Simulation summary

* cubic InAs [F-43m, No. 216], Nb<sub>In</sub>, x_Nb = 25%: DFT (LDA) total magnetization of the cell 0.000 μ_B, maximum atom-resolved spin moment 0.000 μ_B
* cubic Mg<sub>6</sub>TiO<sub>8</sub> [Fm-3m, No. 225], Ti<sub>i</sub><sup>0</sup>, 30-site supercell: r2SCAN+rVV10 total magnetization of the cell 2 μ_B, maximum atom-resolved spin moment 1.072 μ_B
* delafossite CuInO<sub>2</sub> [R-3m, No. 166], Zn<sub>In</sub>, sublattice concentration 1/7: DFT (LDA) total magnetization of the cell 1 μ_B, maximum atom-resolved spin moment 0.122 μ_B
* chalcopyrite CdSnP<sub>2</sub>, Co<sub>Cd</sub>, sublattice concentration 1/8: r2SCAN+rVV10 total magnetization of the cell 3 μ_B, maximum atom-resolved spin moment 2.191 μ_B
* orthorhombic BaSO<sub>4</sub> [Pnma, No. 62], v<sub>S</sub><sup>0</sup>, 48-site supercell: optB88-vdW total magnetization of the cell 6 μ_B, maximum atom-resolved spin moment 1.538 μ_B
* triclinic ZnFePO<sub>5</sub> [P-1, No. 2], As<sub>P</sub>, sublattice concentration 1/4: DFT-PBEsol total magnetization of the cell 0.003 μ_B, maximum atom-resolved spin moment 3.520 μ_B
* monoclinic Sr<sub>2</sub>LaInTe<sub>4</sub> [P2/m, No. 10], v<sub>Sr</sub><sup>0</sup> (site 1 of 2), 32-site supercell: WC (remark: doubtful: the moment doesn't fit the electron count, so bands are partly filled on this k-mesh) total magnetization of the cell 0.697 μ_B, maximum atom-resolved spin moment 0.098 μ_B
* monoclinic In<sub>5</sub>Ga<sub>2</sub>As<sub>3</sub>Sb<sub>4</sub> [Cm, No. 8], Sb<sub>In</sub><sup>0</sup> (site 5 of 5), 42-site supercell: r2SCAN+D3(BJ)-ATM (remark: doubtful) total magnetization of the cell 0.449 μ_B, maximum atom-resolved spin moment 0.111 μ_B
* tavorite VPO<sub>4</sub>F, Ti<sub>V</sub>, sublattice concentration 1/4: DFT-PBEsol total magnetization of the cell 3 μ_B, maximum atom-resolved spin moment 0.836 μ_B
* akimotoite (MgSiO<sub>3</sub>), W<sub>Si</sub>, sublattice concentration 1/8: PBEsol+SOC total magnetization of the cell 1.938 μ_B, maximum atom-resolved spin moment 1.403 μ_B, largest orbital moment magnitude on any atom 0.643 μ_B
* low-pressure Mg<sub>3</sub>BN<sub>3</sub>, Se<sub>B</sub>, x_Se = 25%: B3LYP (remark: doubtful) total magnetization of the cell 0.500 μ_B, maximum atom-resolved spin moment 0.112 μ_B
* triclinic Ca<sub>2</sub>Mn<sub>2</sub>O<sub>2</sub>SSe [P1, No. 1], Cu<sub>Mn</sub> (9-fold site), sublattice concentration 1/8: DFT-PBEsol (remark: doubtful: it relaxed to a cell whose proportions differ from the given one's by over 8%) total magnetization of the cell 4 μ_B, maximum atom-resolved spin moment 3.511 μ_B
* cuprite Cu<sub>2</sub>O, As<sub>Cu</sub>, sublattice concentration 1/16: r2SCAN+D3(BJ)-ATM (remark: doubtful: the moment doesn't fit the electron count, so bands are partly filled on this k-mesh) total magnetization of the cell 1.852 μ_B, maximum atom-resolved spin moment 0.302 μ_B
* In2TiO5 [Cmcm], N substituting for O (2-fold site), 1 in 30: DFT-PBEsol total magnetization of the cell 1 μ_B, maximum atom-resolved spin moment 0.549 μ_B
* triclinic Sr<sub>2</sub>In<sub>4</sub>O<sub>7</sub>N [P1, No. 1], dopants far apart: DFT-r2SCAN total magnetization of the cell 2 μ_B, maximum atom-resolved spin moment 0.744 μ_B, E<sub>int</sub> of the pair (< 0 for attraction) 0.021 eV
* rhombohedral Zn4SSeTe2 [R3m], Sb-for-Zn substitution (Sb_Zn) (next to 3 S and 1 Te), 1/16 substitution: DFT (LDA) (remark: doubtful: the moment doesn't fit the electron count, so bands are partly filled on this k-mesh) total magnetization of the cell 0.787 μ_B, maximum atom-resolved spin moment 0.467 μ_B
* monoclinic Ba<sub>4</sub>Bi<sub>2</sub>O [P2<sub>1</sub>/m, No. 11], H<sub>i</sub><sup>0</sup>, 28-site supercell: DFT-PBEsol (remark: doubtful) total magnetization of the cell 0.121 μ_B, maximum atom-resolved spin moment 0.023 μ_B
* Rb4AuBr3 [Cmmm], neutral Br interstitial, 32-atom cell: HLE16 total magnetization of the cell 1 μ_B, maximum atom-resolved spin moment 0.206 μ_B
* tetragonal ScPdNi<sub>2</sub> [P4/mmm, No. 123], v<sub>Ni</sub><sup>0</sup>, 32-site supercell: DFT-r2SCAN (remark: doubtful) total magnetization of the cell 3.905 μ_B
* Ag2MnGeS4 [I-4], As substituting for S, 1 in 16: r2SCAN+rVV10 total magnetization of the cell 1 μ_B, maximum atom-resolved spin moment 4.274 μ_B
* In<sub>2</sub>Ga<sub>4</sub>Te<sub>5</sub>Se, As<sub>Te</sub> (site 3 of 5) in a sheet, sublattice concentration 1/15: HSE12 (remark: doubtful) total magnetization of the cell 1 μ_B
* K2Li2SeTe [P4mm], Bi substituting for Te, 1 in 4: AK13 total magnetization of the cell 1 μ_B, maximum atom-resolved spin moment 0.361 μ_B
* orthorhombic CuSiO<sub>3</sub> [Pmma, No. 51], Nb<sub>Si</sub>, x_Nb = 25%: CAM-B3LYP (remark: not the ground state) total magnetization of the cell 3 μ_B, maximum atom-resolved spin moment 0.581 μ_B
* tetragonal In<sub>2</sub>S<sub>3</sub> [I4<sub>1</sub>/amd, No. 141], Sb<sub>S</sub> (site 1 of 3), sublattice concentration 1/24: r2SCAN+rVV10 (remark: doubtful) total magnetization of the cell 0.328 μ_B, maximum atom-resolved spin moment 0.106 μ_B